Computed values

* BaSrBiAsO6 (R3, no. 146): TASK calculated minimum direct band gap 3.677 eV
* TaNb4Mo (Cmmm), -2% uniaxial strain along [100]: r²SCAN lattice parameter a 3.200 angstrom, b 14.07 angstrom, c 4.653 angstrom, D_calc 10.28 g/cm3, mean NN distance 2.795 angstrom, minimum first-shell distance around Nb 2.769 angstrom
* MgZn2S2Se (I-4m2, no. 119), [110], [001] shear strain component = +0.75%: GLLB-SC calculated E_gap 3.52 eV
* MgAcSiBr (R-3m): r2SCAN+D3(BJ) lowest optical phonon frequency at Γ (imaginary shown as negative) 37.83 cm-1
* Ta7Al (Cmmm), on the lattice of V7Al: BLYP density of states within about 0.2 eV of the Fermi energy 0.657 states/eV per atom
* barium ruthenium phosphide (BaRu2P2) (Fmmm, no. 69): MS-B86bl density of states within about 0.4 eV of the Fermi energy 0.339 states/eV per atom
* Sn3SiGe4 (Amm2), +0.5% biaxial strain in the (100) plane: GFN1-xTB (tight binding) lowest optical phonon frequency at Γ (imaginary shown as negative) 33.79 cm-1
* Ba2AlO3Br (P4/nmm, no. 129): r2SCAN+D3(BJ) harmonic mean of the directional hole effective masses 1.564 m_e
* KO3 (P21): DFT-LDA (remark: doubtful: differences from other cells or methods may come from unequal k-meshes, smearings or other settings) lowest optical phonon frequency at Γ (imaginary shown as negative) 34.47 cm-1
* scandium tin oxide (ScSnO2) (R-3m, no. 166): r²SCAN phonon-limited in-plane resistivity ρab at 300 K 8.017 micro-ohm cm, phonon contribution to the c-axis resistivity at 300 K 434.8 micro-ohm cm, electron-phonon coupling strength λ 0.496, electronic mean free path at T = 300 K 16.75 nm
* ordered Mg0.25Cd0.75Se0.25Te0.75 (R3m, no. 160), [11-20], [0001] shear strain component = +1.2%: PET-OMat-S (machine-learned potential) lowest optical phonon frequency at Γ (imaginary shown as negative) 23.95 cm-1
* CdHgZnSe3 (Pmm2): PET-OMat-S (machine-learned potential) E_f -0.50 eV per atom
* SnSi4Ge2C (Cm): HISS mixing enthalpy with respect to Cm SnSi6C and Cm SnGe6C 12.00 meV/atom
* intermetallic Mg4RhCu (I422, no. 97): MS-B86bl (remark: doubtful: it includes the strain energy of another functional's geometry) E_f -0.28 eV per atom
* tantalum telluride (TaTe4) (P4/mcc, no. 124): BEEF-vdW lowest optical phonon frequency at Γ (imaginary shown as negative) 52.90 cm-1
* ordered Rb0.75K0.25H (Pm-3m, no. 221): HSE E_f -0.19 eV per atom
* copper lithium iodide (Cu4LiI5) (R-3m, no. 166): GGA-PBEsol lowest optical phonon frequency at Γ (imaginary shown as negative) -50.75 cm-1
* ordered PdSi0.25Ge0.75 (Pmm2, no. 25): r²SCAN E_f 0.37 eV per atom
* ordered Mg0.25Zn0.75Te (P-43m, no. 215): GGA-PBEsol isotropic average of the lattice thermal conductivity tensor at 300 K 10.91 W/m·K, mean phonon thermal conductivity κph at 300 K, excluding phonon-isotope scattering 11.28 W/m·K
* orthorhombic SrCuO2, at 5 gigapascals: GGA-PBEsol density of states within about 0.2 eV of the Fermi energy 0.167 states/eV per atom
* BaSiCl6 (Fm-3m): B1WC calculated E_gap 4.29 eV
* intermetallic VFeCoZn (F-43m, no. 216): PBEsol+DMFT maximum dynamically screened moment of a d shell in the paramagnetic state 0.170 μ_B, largest instantaneous d-shell moment m_inst 1.814 μ_B, m*/m_band 1.489
* magnesium copper boride (MgCu3B) (P63/mmc, no. 194): r²SCAN E_f 0.09 eV per atom
* cadmium magnesium oxide (CdMg2O3) (P3m1, no. 156): r²SCAN volume 13.2 Å3/atom